Computed values

gas-phase reaction Ga(CH<sub>3</sub>)(NH<sub>2</sub>)<sub>2</sub> + NH<sub>3</sub> → Ga(NH<sub>2</sub>)<sub>3</sub> + CH<sub>4</sub>; ωB97X-D3(BJ); Ga-C distance (reacting bond in the first reactant) 1.96 Å; Ga-C Mayer bond order (reacting bond in the first reactant) 1.09; Hirshfeld charge on the Ga in the first reactant 0.53 e; H-N distance (reacting bond in the second reactant) 1.01 Å; H-N Mayer bond order (reacting bond in the second reactant) 1.00
product complex (PC) for the ligand exchange GaH<sub>2</sub>(C<sub>2</sub>H<sub>5</sub>)(g) + AlH<sub>3</sub>(g) → GaH<sub>3</sub>(g) + AlH<sub>2</sub>(C<sub>2</sub>H<sub>5</sub>)(g), multiplicity = 1; ωB97X-D3(BJ); Ga-C distance (bond that the reaction breaks) 3.87 Å; Ga-C Mayer bond order (bond that the reaction breaks) 0.00; Al-H distance (bond that the reaction breaks) 3.52 Å; Al-H Mayer bond order (bond that the reaction breaks) 0.00; Ga-H distance (bond that the reaction forms) 1.55 Å; Ga-H Mayer bond order (bond that the reaction forms) 0.97